Calculations on a molybdenum interstitial defect (Mo<sub>i</sub>) in GaN (charge +2, spin 1, about Cs symmetry, nucleus: Ga with 4 N at 1.94 to 1.96 Å, 3.68 Å from the atom with the most spin, mean of 2 alike) with HSE06 yield a ⁶⁹Ga quadrupole coupling constant of 6.65 MHz, an EFG asymmetry parameter η of 0.76, a ∫(ρ↑ − ρ↓) dV over the atom's Voronoi cell of 0.007 electrons, a s-orbital spin population in the atom's PAW sphere of 0.003 electrons, a p-projected spin magnetization within the atom's PAW sphere of 0.005 electrons and a d-orbital spin population in the atom's PAW sphere of 0.001 electrons. With r²SCAN on HSE06 geometries, we obtain for Al on Ga's site next to Li on Ga's site in β-Ga2O3 in C2/m (charge 0, spin 1, on the Ga site with 4 O at a mean 1.84 Å and the Ga site with 6 O at a mean 2.00 Å, about C1 symmetry, nucleus: Ga with 4 O at 1.81 to 1.90 Å, 4.69 Å from the atom with the most spin) a ⁶⁹Ga quadrupole coupling constant of -21.5 MHz and a ∫(ρ↑ − ρ↓) dV over the atom's Voronoi cell of -0.007 electrons.